DFT (PBEsol) predicts that Ga4Sb3P [P-43m] has a bulk elastic modulus of 58 GPa.

MACE-MPA-0 (machine-learned potential) predicts that Zn₆Te₅Se [P31m] has a bulk elastic modulus of 47 GPa.